First-principles data

V3Ni10Al (C2/m), (001) surface; r2SCAN; E_vac − EF 4.85 eV
CuK₃O₂ (P4₁2₁2); r2SCAN; bulk modulus K 28 GPa